Computed values

r2SCAN ΔSCF on r2SCAN+rVV10 geometries gives a surface Al atom (bonded to 3 O, and to O of the adsorbate; 0.5 Å above the adsorbate-free surface's top heavy atom) beside reacted EtCOOH (split into C3H5O2 (on Al) and H (on O)) on clean (0001)-oriented α-Al2O3 surface (coverage 0.73 per nm²) (remark: its calibration, in a metal, may not carry over; other products may be lower) an Al 2p3/2 core-level binding energy (CLBE, from the surface's pre-adsorption vacuum level, aligned to one measured peak) of 78.76 eV.

PBEsol ΔSCF on r2SCAN+rVV10 geometries gives a surface Al atom (bonded to 6 Ni and 4 Al, and to C of the adsorbate; level with the adsorbate-free surface's top heavy atom; one of 2 alike) beside reacted CF2 (split into CF (on Al and Ni) and F (on Al)) on clean NiAl(110) (coverage 1.08 per nm²) (remark: its lab check passed, but had no case like this; its calibration, in a metal, may not carry over; other products may be lower) an Al 2p3/2 BE (vs. EF, one-point calibration to experiment) of 72.54 eV.

RPBE ΔSCF on r2SCAN+rVV10 geometries gives a surface Al atom (bonded to 6 Ru and 3 Al, and to In of the adsorbate; level with the adsorbate-free surface's top heavy atom; one of 2 alike) beside reacted InMe3 (split into CH3In (on Al and Ru) and 2 × CH3 (on Al and Ru)) on clean RuAl(110) (coverage 1.00 per nm²) (remark: its lab check passed, but had no case like this; its calibration, in a metal, may not carry over; other products may be lower) an Al 2p3/2 BE (vs. EF, one-point calibration to experiment) of 71.97 eV.